Calculated properties

Formula  Symmetry  Method  Remark  ΔE_f [eV atom⁻¹]
Rb2VCl4Br2  I4/mmm  r2SCAN+D3(BJ)-ATM  -  -1.82
Hf4Ti2SiGe3  Amm2  optB88-vdW  -  -0.64
SrAg2GaSi  I4mm  r2SCAN meta-GGA  -  -0.32
In5AlN4P2  P3m1  PET-OMAD-S (machine-learned potential)  -  -0.08
ordered Hf0.5Ti1.5Cu  P4mm  vdW-DF3-opt1  doubtful: it includes the strain energy of another functional's geometry  -0.13
Rb3BAs2  C2/c  r2SCAN meta-GGA  -  -0.51
ZrVSe4  P2/m  TM  doubtful: it includes the strain energy of another functional's geometry  -1.01
Pd6Cu5Ge  Cmmm  r2SCAN+D3(BJ)-ATM  doubtful: it includes the strain energy of another functional's geometry  -0.24
Ba4Ni7PtP12  P-1  DFT (PBEsol)  -  -0.76
Pd4Bi4TeSe3  R3  PET-MAD-S 1.6 (machine-learned potential)  -  -0.40
Co7Pd2Ni  P3m1  vdW-DF  doubtful: it includes the strain energy of another functional's geometry  0.13
Ag2GaS3  Cc  r2SCAN+D4  -  -0.43